Simulation summary

zinc-blende GaAs (space group F-43m), Si on Ga's site next to a vacancy of Ga, charge -1, spin 1/2, about C1 symmetry, nucleus: As with 4 Ga at 2.46 to 2.50 Å, 4.08 Å from the atom with the most spin by PBEsol on HSE06 geometries -> ⁷⁵As nuclear quadrupole coupling constant 13.5 MHz, net spin within the atom's Voronoi cell 0.041 electrons